Simulation summary

Calculations on Mg3SnZr2O9 (Cmmm) (at 12 GPa) with optB88-vdW yield an electron effective mass of 0.36 electron masses.
With DFT (PBEsol), we obtain for Ga6Al2P7As (P3m1) (+2.25% biaxial strain in the (0001) plane) an electron effective mass of 0.17 electron masses.
With DFT (PBEsol), we obtain for Li₂PbSb₂O₇ (I4/mmm) an electron effective mass of 0.38 electron masses.
Calculations on YScGa2O6 (P-3m1) (-1.5% biaxial strain in the (10-10) plane) with DFT (r2SCAN) yield an electron effective mass of 0.38 electron masses.
With DFT (PBE), we obtain for HfTi₂GeO₈ (Imm2) (using the HfSn₂GeO₈ cell parameters) an electron effective mass of 0.82 electron masses.
Calculations on BeCd₄Zn₃O₈ (Pm) with r²SCAN+D4 yield an electron effective mass of 0.17 electron masses.
With DFT (PBEsol), we obtain for InGa₃Al₂N₆ (Cm) (+2% strain along the [100] axis, no transverse cell relaxation) an electron effective mass of 0.18 electron masses.
With DFT (PBEsol), we obtain for LiO₃Cl (P2₁/m) (remark: doubtful) an electron effective mass of 3.45 electron masses.